r2SCAN+rVV10 gives neutral O in an interstitial position in Sr₂PbGe₂ (Cmmm) (supercell size: 30 atoms, reference: pure elements) a formation energy of -3.17 eV.

DFT (PBEsol) gives a C dopant on a N site (site 2 of 2) in In₄N₂PAs (R3m) (1-in-8 replacement) a density of states within about 0.4 eV of the Fermi level of 0.118 states/eV per atom.

HSE06 hybrid DFT predicts that Pd substituting for Ta in TaCo2 (Fd-3m) (1 in 8) (remark: doubtful: the cell isn't fully relaxed) has a substitution energy of -2.43 eV.

DFT (PBEsol) predicts that CuVO₃(010) (Cm) (11.0 Å thick film) has a mean distance to the nearest neighbour of 1.725 Å, a distance between the film's outermost nuclei of 10.06 Å and a shortest distance between two atoms of 1.646 Å.